Formula  Symmetry  Case  Theory  Remark  Result
cubic gallium monophosphide  -  P-on-Ga antisite (P_Ga), charge -1, spin 1/2, about C3v symmetry, nucleus: P with 3 Ga at 2.32 Å, 3.2 Å from the atom with the most spin  PBEsol on HSE06 geometries  -  site spin magnetisation (Voronoi-cell integration) 0.029 electrons
freestanding (111)-oriented HfO2 thin film 6 cation layers thick, cut from the ferroelectric orthorhombic Pca2_1 phase  -  polar axis c, with 1 × (OH⁻ added on the positive face and H⁺ added on the negative face), doped with 2 N for O and 1 O vacancy per 45 Å² cell, dopants in the outermost cation layer at the polarization's positive face  PBEsol on r2SCAN+rVV10 geometries  the same calculation in r2SCAN+rVV10 missed its lab check; includes a lasting rearrangement of the host; the doped film is only metastable with the dopants in the middle  segregation energy E_seg relative to the slab center (negative = favorable) -0.999 eV per N
amorphous In-Ga oxide (In:Ga = 3:1)  -  O atom (bonded to 4 In; 2.58 Å from the defect) at an O vacancy with one H 3.7 Å away (charge -1; as H on metal; the missing O was bonded to 2 In and 1 Ga; the metals nearest to the vacant site are In at 2.0 Å, In at 2.0 Å, In at 3.4 Å, In at 3.4 Å and In at 3.5 Å)  r2SCAN  not checked against measurements; a learned potential made the glass; metals trap two of the electrons, and in HSE06 such forms are almost never as stable as charge +1; without the cell's charged background, about 0.2 eV higher per unit of positive charge; with the core hole its sign may differ  ΔEB(O 1s, initial state) with respect to the pristine-film O average 0.04 eV; initial-state contribution to the O 1s binding energy shift, referenced to the same atom with no defect present -0.19 eV
a single Ti adatom on Ru(0001) under 1.5% of biaxial tension  -  -  PBEsol  the same calculation in r2SCAN+rVV10 missed its lab check on metal adatoms  Ead, free-atom reference (negative for exothermic adsorption) -6.814 eV
bond-switching model of amorphous SiO2 at normal density  -  reaction Si-O + HBr → Si-Br + H-O of one molecule with one Si-O bond, at one Si–O–Si linkage of 133°, 1.63 Å breaking bond selected for a low-energy final state, target Si bonded to 4 O, leaving O to 2 Si  r2SCAN+rVV10  the glass is a bond-switching model; rough, as the saddle's unstable mode wasn't resolved  zero-point energy (ZPE) contribution to the transition state energy, referenced to the isolated molecule and the empty glass 0.08 eV
amorphous In-Ga-Zn-O (In:Ga:Zn = 5:1:3)  -  Zn atom (bonded to 5 O; 3.36 Å from the defect) at an O vacancy holding one H (charge +1; as H on metal; the missing O was bonded to 1 In, 1 Ga and 1 Zn; nearest metals Ga at 1.7 Å, Zn at 1.8 Å, In at 2.3 Å, Zn at 3.4 Å and In at 3.5 Å)  r2SCAN  such values missed their lab check; a learned potential made the glass  C_Q (e²qQ/h) of ⁶⁷Zn 16.9 MHz; EFG asymmetry parameter η 0.75
P on In's site near the interface of Al2O3 on In-terminated InP(001)  -  0.4 Å into the InP from interface 1, the upper cation-terminated (001) face of InP against Al2O3, at a site bonded to 3 O + 2 P  HSE06  one site in one model; one charge is only metastable; this method missed its lab check  defect transition level (-1/-2) above EV of InP 1.52 eV; EC − Et (-1/-2, InP) -0.20 eV; Fermi level above the amorphous Al2O3 VBM at which charge states -1 and -2 have equal formation energy 3.24 eV; thermodynamic transition level (-1/-2), energy below the conduction band minimum of amorphous Al2O3 2.20 eV
C  Fd-3m  Mg on C's site next to N on C's site, charge 0, Cs but nearly C3v symmetry, atom: the defect's N, with 3 C and 1 Mg as neighbours  RPBE at r2SCAN's lattice  -  Einstein frequency along the stiffest axis (all other atoms fixed) 946 cm^-1
4H-carborundum  P63mc  Ti–vacancy defect pair (Ti_Si–V_C), 4H polytype, charge -2, on the C site with 4 Si at 1.88 to 1.90 Å and the Si site with 4 C at 1.88 to 1.89 Å, atom: C with 3 Si at 1.85 to 1.86 Å and 1 Ti at 2.19 Å, 2.2 Å from the defect  r2SCAN  -  ground-state Bader charge of C -2.58 e; Δq_Bader(C) relative to the pristine bulk 0.15 e
amorphous In-Ga oxide (In:Ga = 1:5)  -  O atom (neighbours Ga at 1.83 Å (which has 4 O), Ga at 1.84 Å (4 O), Ga at 1.95 Å (5 O)), defect-free, quenched sample 7  r2SCAN  not checked against measurements; a learned potential made the glass  ΔEB(O 1s, initial state) with respect to the pristine-film O average 0.32 eV
In(CH3)2F + HF → In(CH3)F2 + CH4 (gas-phase protonolysis)  -  -  transition-state theory with Eckart tunneling on CCSD(T)//ωB97X-D3(BJ)  the same calculation in ωB97M-V missed its lab check on rates; its basis overbinds saddles with such heavy atoms, so the barrier is probably too low  log₁₀[k∞(100 °C)/(cm³ molec⁻¹ s⁻¹)] -17.9; log₁₀[k∞(200 °C)/(cm³ molec⁻¹ s⁻¹)] -16.9; log₁₀[k∞(300 °C)/(cm³ molec⁻¹ s⁻¹)] -16.1; log₁₀[k∞(400 °C)/(cm³ molec⁻¹ s⁻¹)] -15.6
amorphous In-Ga-Zn-O (In:Ga:Zn = 4:1:1)  -  In atom (bonded to 6 O; 3.37 Å from the defect) at an O vacancy holding one H (charge -1; as H on metal; the missing O was bonded to 3 In; nearest metals In at 1.4 Å, In at 2.2 Å, In at 2.6 Å, In at 3.6 Å and Ga at 3.8 Å)  LAK on r2SCAN geometries  such values missed their lab check, which had only other elements; a learned potential made the glass; metals trap two of the electrons, and in HSE06 such forms are almost never as stable as charge +1; includes a lasting rearrangement of the glass  C_Q (e²qQ/h) of ¹¹⁵In -159 MHz